First-principles data

With r²SCAN+rVV10, we obtain for a shorted capacitor of tetragonal (P4mm) PbZr0.5Ti0.5O3 (001) between VN(001) electrodes (17 cation planes thick, ending in (Zr,Ti)O2, ordered alloy, rock-salt VN strained to fit the film, abrupt single-domain model, at the interface that the polarization points toward) (remark: not checked against measurements) an areal number density of film Zr to electrode V contacts of 12.6 per nm², a shortest distance from a film zirconium atom to an electrode vanadium atom of 2.90 Å and an avg. contact length, film Zr to electrode V of 2.90 Å.